Al₂Hg₄Y₃ (space group C2/m, no. 12) / HISS / density of states within about 0.2 eV of the Fermi level: 0.394 states/eV per atom
CuUP₂ (space group I4/mmm, no. 139), +1.5% (001) biaxial strain / GGA-PBEsol / density of states within about 0.2 eV of the Fermi level: 1.387 states/eV per atom / spin polarisation near the Fermi level: 64.59 % / largest spin moment on one atom: 1.284 μB / energy relative to the unstrained cell: 3.466 meV/atom / mean in-plane stress, positive in tension: 2.359 GPa